First-principles data

compound & case & method & remark & barrier for the forward reaction [eV] & backward barrier [eV] & total-energy change from initial to final state [eV] \\
\hline
SiO2 on Si0.75Ge0.25(001) coherently strained to Si & Si dangling bond (backed by two Si and one Ge, a model of the Pb1 centre) near the interface, 1.0 Å into the Si0.75Ge0.25 from interface 1, total charge 0, reaction: Si-Cl + H2O → Si-OH + HCl & r2SCAN+rVV10 & one path at one site in one model; an end point may not be fully relaxed; not checked against measurements & 1.14 & 0.65 & 0.49 \\
near-interfacial oxygen vacancy in the SiO2/Si(001) system & 1.3 Å into the amorphous SiO2 from interface 1, total charge 0, reaction: Si-Si + HF → Si-F + H-Si & r2SCAN+rVV10 & one path at one site in one model; not checked against measurements & 1.47 & 2.93 & -1.46 \\